DFT results

When ordered CaGa1.5Al2.5 (No. 72) is calculated with DFT (r2SCAN), the absorption of a small sphere in water (400 to 700 nm) is 8.7 μm²/μm³ and the absorption of a small sphere in water (700 to 1350 nm) is 4.0 μm²/μm³.